DFT results

amorphous InGaZnO4 of low density (5.53 g/cm³), O atom (bonded to 1 In, 1 Ga and 1 Zn; 3.25 Å from the defect) at an O vacancy (charge 0; the missing O was bonded to 1 Ga and 2 Zn; nearest metals Zn at 1.7 Å, Ga at 1.9 Å, Zn at 2.5 Å, Zn at 3.3 Å and Ga at 3.8 Å) / r2SCAN meta-GGA (remark: not checked against measurements; a learned potential made the glass; it may ionize in a larger cell; with the core hole its sign may differ) / O 1s binding energy shift without final-state effects, relative to the O average in the defect-free film -0.67 eV / O 1s binding energy shift without final-state effects, relative to the same atom in the absence of the defect -0.20 eV